r2SCAN run on TlO (space group R-3m) finished: magnetization M = 0.00 Bohr magnetons per atom
PBE run on AlAgSiS₄ (space group Pc, monoclinic) finished: computed direct gap E_g^dir = 2.99 eV